First-principles data

We ran DFT-PBEsol on trigonal ordered K1.5Na0.5SO4 (space group P-3m1, no. 164) (pressure: 7.5 GPa) (remark: doubtful) and found that its hole effective mass (harmonic mean over directions) is 3.523 m₀.
We ran PBE+D3(BJ) on orthorhombic SnTi3N4Cl4 (space group Cmm2, no. 35) (remark: doubtful) and found that its hole effective mass (harmonic mean over directions) is 0.528 m₀.
When Ge3Si3N8 (space group P-6) (+1% biaxial strain in the (0001) plane) is calculated with MS2 (remark: doubtful), the hole effective mass (harmonic mean over directions) is 3.045 m₀.
We ran LDA (VWN) on tetragonal CaSnTi2O6 (space group P4/mmm, no. 123) and found that its hole effective mass (harmonic mean over directions) is 0.810 m₀.
We ran DFT-PBE on orthorhombic Ti2N2O (space group Cmc2_1, no. 36) (uniaxial [100] strain of +1.5%, laterally clamped) (remark: doubtful) and found that its hole effective mass (harmonic mean over directions) is 1.967 m₀.
When gamma-Si3N4 ((110)-plane biaxial strain: -0.8%) is calculated with r²SCAN+D3(BJ) (remark: doubtful), the hole effective mass (harmonic mean over directions) is 0.687 m₀.
When cubic Cs3Sb (space group Fm-3m, no. 225) is calculated with DFT (r2SCAN), the hole effective mass (harmonic mean over directions) is 0.811 m₀.
When wurtzite MgTe (space group P63mc) (-1% biaxial strain in the (0001) plane) is calculated with DFT-PBE, the hole effective mass (harmonic mean over directions) is 0.488 m₀, the total energy per atom referenced to zero strain is 1.335 meV/atom and the average in-plane stress (σxx + σyy)/2 (tensile > 0) is -0.610 GPa.
When trigonal MgZn2S3 (space group P3m1, no. 156) is calculated with TASK, the hole effective mass (harmonic mean over directions) is 0.554 m₀.
We ran DFT (r2SCAN) on orthorhombic ordered Sc0.75In0.25N (space group Cmmm, no. 65) (+2% uniaxial strain parallel to [001]) and found that its hole effective mass (harmonic mean over directions) is 0.448 m₀, its total energy per atom referenced to zero strain is 5.133 meV/atom and its uniaxial tensile stress (negative in compression) is 7.131 GPa.
We ran AM05 on tetragonal Ba2ZrSnO6 (space group P4/mmm, no. 123) (remark: doubtful) and found that its hole effective mass (harmonic mean over directions) is 1.366 m₀.
When monoclinic YGaAlN3 (space group Cm, no. 8) (-1.5% uniaxial strain parallel to [100]) is calculated with DFT-PBEsol, the hole effective mass (harmonic mean over directions) is 1.193 m₀.
When rhombohedral MoSeTe (space group R3m, no. 160) is calculated with DFT (LDA), the hole effective mass (harmonic mean over directions) is 1.109 m₀.
We ran DFT (r2SCAN) on monoclinic Cs2SnSe3 (space group C2/m, no. 12) (remark: doubtful) and found that its hole effective mass (harmonic mean over directions) is 1.688 m₀.
When monoclinic Bi2AsPO8 (space group C2, no. 5) is calculated with DFT-PBE (remark: doubtful), the hole effective mass (harmonic mean over directions) is 1.570 m₀.
We ran GFN1-xTB (tight binding) on trigonal ordered Ge0.125Si0.875C (space group P3m1, no. 156) and found that its hole effective mass (harmonic mean over directions) is 1.043 m₀.
When Ge5SiN8 (space group R-3m) (+2.25% biaxial strain in the (11-20) plane, other dimensions held) is calculated with DFT-PBE (remark: doubtful), the hole effective mass (harmonic mean over directions) is 0.802 m₀ and the total energy per atom referenced to zero strain is 16.66 meV/atom.
When goethite (HFeO2) (space group Pnma) (+3% biaxial strain in the (010) plane) is calculated with PBEsol+U, the hole effective mass (harmonic mean over directions) is 1.425 m₀ and the maximum local spin moment is 4.166 μ_B. As measured, unstrained HFeO2 (goethite, Pnma) has an ordered moment of 3.8 μB (for Fe).
When orthorhombic PAsO4 (space group Pnma, no. 62) (-3% biaxial strain parallel to (100), zero out-of-plane strain) is calculated with DFT (LDA), the hole effective mass (harmonic mean over directions) is 1.889 m₀, the total energy per atom referenced to zero strain is 14.65 meV/atom and the average in-plane stress (σxx + σyy)/2 (tensile > 0) is -7.429 GPa.
We ran DFT-PBEsol on orthorhombic Nb2O5 (space group Pbam, no. 55) (uniaxial [010] strain of +1%, laterally clamped) (remark: doubtful: two programs disagree under PBEsol) and found that its hole effective mass (harmonic mean over directions) is 4.406 m₀.
We ran DFT-PBE on monoclinic ordered Sc0.25Al0.75N (space group Cm, no. 8) ((100)-plane biaxial strain: +1%) and found that its hole effective mass (harmonic mean over directions) is 2.704 m₀, its total energy per atom referenced to zero strain is 2.160 meV/atom and its average in-plane stress (σxx + σyy)/2 (tensile > 0) is 3.057 GPa.
We ran optB88-vdW on monoclinic Sc2TiSiO7 (space group Cm, no. 8) (+0.5% uniaxial strain parallel to [100]) (remark: doubtful) and found that its hole effective mass (harmonic mean over directions) is 4.849 m₀.
We ran DFT (r2SCAN) on monoclinic Na3WN3 (space group Cc, no. 9) ((010)-plane biaxial strain: +0.5%) (remark: doubtful) and found that its hole effective mass (harmonic mean over directions) is 3.112 m₀.
We ran r²SCAN+rVV10 on trigonal SnPtS4 (space group P-3m1, no. 164) and found that its hole effective mass (harmonic mean over directions) is 0.977 m₀.